Computed values

* a-GaZnO (Ga:Zn = 1:1), O atom (neighbours Ga at 1.89 Å (which has 4 O), Ga at 1.90 Å (4 O), Ga at 1.99 Å (4 O), Zn at 2.48 Å (4 O); 2.62 Å from the defect) at an O vacancy (charge +2; the missing O was bonded to 1 Ga and 3 Zn; nearest metals Ga at 2.2 Å, Zn at 2.7 Å, Zn at 2.8 Å, Zn at 2.8 Å and Zn at 3.1 Å): LAK ΔSCF on r2SCAN geometries (remark: not checked against measurements; a learned potential made the glass; includes a lasting rearrangement of the glass; without the cell's charged background, about 0.2 eV higher per unit of positive charge) ΔBE(O 1s) relative to the O mean in the defect-free film 1.26 eV
* 4H-SiC, complex of a C interstitial and a substitutional Ti impurity at the Si site, 4H polytype, charge -1, spin 1/2, on the quasi-cubic site of Si, about Cs symmetry, nucleus: Si with 4 C at 1.71 to 1.87 Å, 1.71 Å from the atom with the most spin: PBEsol on HSE06 geometries (remark: the isotropic part lacks core polarization) A_iso(²⁹Si) 16.6 MHz, ²⁹Si anisotropic HFCC A_aniso (A∥ = A_iso + 2A_aniso) 0.48 MHz
* Cl-decorated V_N near the interface between Si3N4 and the polar Al0.25Ga0.75N surfaces, depth 1.4 Å in Al0.25Ga0.75N from interface 1 between metal-polar (0001) Al0.25Ga0.75N and Si3N4: HISS (remark: one site in one model; not checked against measurements) energy released on binding a free Cl atom, with the defect in charge state +2 both before and after 3.79 eV, E_bind(Cl) (relative to the isolated atom, εF at the VBM of Al0.25Ga0.75N, positive if exothermic) 2.61 eV, binding energy relative to an isolated Cl atom with the Fermi level at midgap of Al0.25Ga0.75N (positive = bound) 2.48 eV, energy released on binding a free Cl atom with the Fermi level at the bottom of the Al0.25Ga0.75N conduction band -1.20 eV
* diffusion of the pair of substitutional S and a vacancy on Al sites along the coincidence interface of Al3Sc(111) with N-terminated wurtzite AlN(000-1), 4:13 lattice match, 13.9° rotation, strains of 3.2% and 3.2% in AlN: PBEsol (remark: the same calculation in r2SCAN missed its lab check; an idealized interface) diffusion barrier along [10-1] 2.09 eV, diffusion barrier along [-12-1] 2.09 eV, migration barrier along the easiest direction, referenced to bulk 0.74 eV, migration barrier in the easiest direction minus the bulk's, plus the segregation energy -1.43 eV